| Compound | Space group | Functional | ΔE_mix vs. Fd-3m Ge and Fd-3m Sn [meV atom⁻¹] |
|---|---|---|---|
| tetragonal SnGe | I-4m2, tetragonal | r2SCAN | 30.71 |